DFT results

At the PBEsol on r2SCAN+rVV10 geometries level, a free-standing (100) film of 2 cation layers cut from polar orthorhombic (Pca21) HfO2 (polar axis c, with 2 H2O taken up on each face per 25 Å² cell) (remark: not checked against measurements) shows an E − E_ref (ref.: bulk monoclinic P21/c with isolated H2O at 0 K) of -83.4 meV per cation and a bulk energy of the parent phase with respect to monoclinic P21/c bulk of 60.0 meV per cation.
At the r2SCAN meta-GGA level, an O atom (neighbours In at 2.09 Å (which has 5 O), In at 2.16 Å (6 O), In at 2.19 Å (6 O); 3.59 Å from the defect) at an O vacancy (charge +2; the missing O was bonded to 2 In and 1 Ga; nearest metals Ga at 2.4 Å, In at 2.6 Å, Ga at 3.2 Å, In at 3.3 Å and Zn at 3.4 Å) in amorphous In-Ga-Zn oxide (In:Ga:Zn = 3:1:2) (remark: not checked against measurements; a learned potential made the glass; without the cell's charged background, about 0.2 eV higher per unit of positive charge; with the core hole its sign may differ) shows an initial-state contribution to the O 1s binding energy shift from the average over O atoms in the defect-free film of 0.01 eV and an O 1s BE shift (initial state only, same atom, defective minus pristine) of 0.47 eV.
According to ωB97X-D3(BJ), the gas-phase ligand-exchange reaction ReCl5 + Si2H6 → ReHCl4 + SiH3SiH2Cl has a newly formed Re–H bond distance in product 1 of 1.63 Å, a BO_Mayer(Re–H) of the new bond in product 1 of 0.94, a Hirshfeld charge of Re in the first product of 0.43 e, a newly formed Si–Cl bond distance in product 2 of 2.06 Å, a MBO(Si–Cl) for the new bond in the second product of 1.11 and a Hirshfeld net atomic charge on the silicon atom at the site of reaction in the second product of 0.25 e.
According to r2SCAN+rVV10, AlMe2Cl adsorbed on β-Si3N4(0001) with 6.0 Cl and 6.0 NH per nm² (coverage 0.67 per nm², intact) (remark: not checked against measurements; counts from the monomer, though the vapour can be largely dimers; at best metastable, as a reacted form is lower in r2SCAN+rVV10) has an E_ads (negative for stable adsorption) of -0.43 eV.
According to scalar-relativistic MP2, an isolated pair of neutral Li and As atoms (lowest electronic state found, relative to the separate atoms) (remark: not checked against measurements) has an interatomic potential at 0.1 Å of 6987.7 eV, an interatomic potential at 0.125 Å of 4861.8 eV, an interatomic potential at 0.15 Å of 3528.5 eV, an interatomic potential at 0.2 Å of 2008.8 eV, an interatomic potential at 0.25 Å of 1239.1 eV and an interatomic potential at 0.3 Å of 819.0 eV.
According to harmonic transition-state theory on RPBE//rev-vdW-DF2, WBr3(ads) → WBr2(ads) + Br(ads) on the W(110) surface (remark: no saddle, as the path falls straight to the products; a reactant or product has no intact minimum; further bonds break past the saddle) has a log₁₀(k_−1/s⁻¹), reverse step, per site with θ = 1 for each reacting adsorbate, T = 300 °C of 0.0.
At the r2SCAN meta-GGA level, an O atom (bonded to 2 In and 1 Ga; to 3 In and 1 Ga without the defect; 2.39 Å from the defect) at an O vacancy (charge +2; the missing O was bonded to 2 In and 1 Zn; nearest metals In at 2.2 Å, In at 2.5 Å, Zn at 2.7 Å, Ga at 3.4 Å and Ga at 3.5 Å) in amorphous In-Ga-Zn oxide (In:Ga:Zn = 1:3:2) (remark: not checked against measurements; a learned potential made the glass; includes a lasting rearrangement of the glass; without the cell's charged background, about 0.2 eV higher per unit of positive charge; with the core hole its sign may differ) shows an initial-state contribution to the O 1s binding energy shift from the average over O atoms in the defect-free film of 0.51 eV and an O 1s BE shift (initial state only, same atom, defective minus pristine) of 0.47 eV.
At the r2SCAN meta-GGA level, a free-standing 3.94 nm thick (100) film of Mo [Im-3m] (25 atomic layers, 300 K, current along [001]) (remark: not checked against measurements) shows a ballistic conductance per unit width of 39.8 G₀/nm, an area-specific ballistic conductance G_bal/A of 0.782 ×10¹⁵ S/m², an area-normalized ballistic conductance relative to bulk of 0.635 and a bulk-normalized conductivity (CRTA, same τ as bulk) of 0.430.